DFT results

Formula & Symmetry & Case & Theory & Remark & Result \\
\hline
gallium mononitride (GaN) & - & complex formed by a Sn-for-Ga substitution and an In-for-Ga substitution, charge +1, atom: Sn with 4 N at 2.04 to 2.05 Å, part of the defect & HSE06 ΔSCF on r2SCAN geometries & such values missed their lab check, which had only other elements & Sn 3d core-level binding energy shift relative to substitutional Sn on the Ga site in charge state +1 -0.04 eV \\
alpha-SnO & P4/nmm & F on O's site next to a vacancy of O, charge +1, atom: Sn with 2 O at 2.16 to 2.24 Å and 1 F at 2.43 Å, 2.2 Å from the defect & PBEsol ΔSCF on r2SCAN geometries & such values missed their lab check, which had only other elements; less sure, as charge may have moved towards the hole & Sn 3d core-level binding energy shift from the defect-free crystal -0.12 eV \\